formula	symmetry	case	method	remark	principal component of A(⁶⁷Zn) with the smallest absolute value [MHz]	⁶⁷Zn principal hyperfine coupling constant (intermediate in magnitude) [MHz]	principal component of A(⁶⁷Zn) with the largest absolute value [MHz]
wurtzite zinc(II) oxide	P6_3mc	nitrogen–vacancy complex (N_O–V_Zn), charge +1, spin 1, about C1 symmetry, nucleus: Zn with 3 O at 1.92 to 1.94 Å and 1 N at 2.16 Å, 2.16 Å from the atom with the most spin	HSE	the isotropic part lacks core polarization	13.0	13.5	22.5